formula, symmetry, theory, permittivity at 633 nm (ε1), permittivity at 633 nm (ε2)
YGa, Cmcm, r²SCAN, 1.4, 15
LaIrGeO, P4/nmm, r²SCAN, 14, 19
TaRh3Ga2, P4/mmm, r²SCAN, 2.2, 24
Zr4Bi3, I-43d, r²SCAN, 2.4, 16
Sc3Ru2Si3, Cmcm, r²SCAN, 4.8, 15
Ca3Ni4Zn4, I-43m, r²SCAN, -6.9, 11
Mg5Rh2Ir, I4/mmm, r²SCAN, -8.8, 20
TiFePdGa, F-43m, r²SCAN, 7.3, 20